Calculated properties

otherwise H-covered Si(110), band of the umbrella of SiH3 bonded to Si (one mode per cell) at the reacting site after the step Si2H6(g) → Si2H5* + H* (at two bonded surface atoms (bare Si and bare Si)), 1.3 nm² cell by rev-vdW-DF2 (remark: not checked against measurements; the product may have lower forms) -> infrared band strength per cell for out-of-plane polarisation 30 km/mol
α-cristobalite SiO2(101) with 4.9 single silanols per nm², band of the O-H stretch of weakly hydrogen-bonded OH bonded to Si (one mode per cell) at the reacting site before the step O-H* + SiH2I2 → O-SiH2I* + HI, 1.6 nm² cell by r2SCAN+rVV10 (remark: not checked against measurements) -> infrared band strength per cell for out-of-plane polarisation 18 km/mol
Ge(100)-(2×1) surface made up of H–Ge–Ge–OH dimers with all OH groups on one side of the row, band of the symmetric Si-C stretch of CH3 bonded to Si (one mode per cell) at the reacting site after the step O-H* + SiMe3(NMe2) → O-SiMe3* + HNMe2, 1.3 nm² surface cell by r2SCAN+rVV10 (remark: not checked against measurements; this method's intensities are noisy on Si and Ge, and weak ones by twofold or more; the product may have lower forms) -> infrared band strength per cell for out-of-plane polarisation 0.0 km/mol
β-Si3N4(0001) with 6.0 NH2 and 6.0 NH per nm², band of the antisymmetric C-H stretch of CH3 bonded to Si (6 modes per cell) at the reacting site after the step N-H* + SiMe3Cl → N-SiMe3* + HCl, 1.5 nm² cell by r2SCAN+rVV10 (remark: not checked against measurements; the product may have lower forms) -> infrared band strength per cell for out-of-plane polarisation 36 km/mol
(10-10) surface of AlN with one NH2 group bonded to each outermost aluminum and one hydrogen atom to each outermost nitrogen, band of the antisymmetric C-H stretch of CH3 bonded to C (6 modes per cell) at the reacting site after the step N-H* + Hf(NEtMe)4 → N-Hf(NEtMe)3* + HNEtMe, 0.9 nm² surface cell by r2SCAN+rVV10 (remark: not checked against measurements; noisy force constants; the product may have lower forms) -> infrared band strength per cell for out-of-plane polarisation 34 km/mol
hydroxylated alpha-Al2O3 (0001) carrying 15.3 × 10¹⁴ bridging OH/cm², band of the torsion of OH bonded to Mo (mixed with the bend of OH bonded to two Al; one mode per cell) at the reacting site after the step O-MoF5* + H2O → O-MoF4(OH)* + HF (earlier: MoF6 binds at O-H and loses F as HF), 1.4 nm² surface cell by DFT (PBEsol) (remark: not checked against measurements; the product may have lower forms; less sure, as it couples to atoms that were held) -> infrared band strength per cell for out-of-plane polarisation 0.9 km/mol